Simulation summary

We ran HSE06 hybrid DFT on Ti3Pt4 in I4/mmm (under uniaxial strain of +1.6% in the [100] direction, other dimensions fixed) (remark: without LO-TO splitting) and found that its top optical phonon is 281 cm⁻¹.

When SrMgAsI in R-3m is calculated with rVV10, the lowest optical phonon at the zone centre (negative if imaginary) is 36.20 cm⁻¹.

When Ti4Pt4Si3Ge in P-43m is calculated with mBEEF, the energy of formation is -1.05 eV per atom.

We ran DFT (PBEsol) on Hg6S5Te in P3m1 and found that its lowest optical phonon at the zone centre (negative if imaginary) is 13.26 cm⁻¹.

When Pt2Ni4AlGe5 in I4/mmm is calculated with PET-OMat-S (machine-learned potential) (remark: without LO-TO splitting), the top optical phonon is 288 cm⁻¹.

We ran DFT (PBEsol) on Co3PdNi8 in C2/m and found that its bulk modulus is 229 GPa.

We ran r2SCAN meta-GGA on Nb6Cu3Ag in Amm2 (-1.5% biaxial strain in the (010) plane) and found that its volume is 15.9 Å³ per atom.

We ran MACE-MPA-0 (machine-learned potential) on ZrNi6Al in P4/mmm (ε_biax = -3% in the (110) plane) and found that its lowest optical phonon at the zone centre (negative if imaginary) is 124.3 cm⁻¹.

We ran HSE12 on W2GaC in P63/mmc (P = 1.5 GPa) and found that its lowest optical phonon at the zone centre (negative if imaginary) is 62.13 cm⁻¹.

We ran r2SCAN meta-GGA on HfZrMoCu in P4mm and found that its resistivity times mean free path, ρλ (in the basal plane) is 8.884 10⁻¹⁶ Ω m² and its resistivity times mean free path, ρλ (along c) is 10.51 10⁻¹⁶ Ω m².

When ZrRhBi in F-43m is calculated with DFT (PBEsol), the energy of formation is -0.75 eV per atom.

When Sr3W2O9 in R-3m is calculated with SOGGA11 (remark: doubtful: it includes the strain energy of another functional's geometry), the energy of formation is -2.25 eV per atom.

When CsBaCl3 in P4/mbm is calculated with r2SCAN meta-GGA (remark: without LO-TO splitting), the top optical phonon is 219 cm⁻¹.

We ran HSE06 hybrid DFT on IrCrO4 in Cmmm (remark: doubtful) and found that its theoretical band gap is 0.00 eV.

When Cu2ZnGeS2Se2 in Fmm2 is calculated with r2SCAN meta-GGA (remark: without LO-TO splitting), the top optical phonon is 336 cm⁻¹.

When Cs2NaCdF6 in Fm-3m (ε_biax = +3.6% in the (001) plane) is calculated with rSCAN, the density of states within about 0.2 eV of the Fermi level is 0.881 states/eV per atom.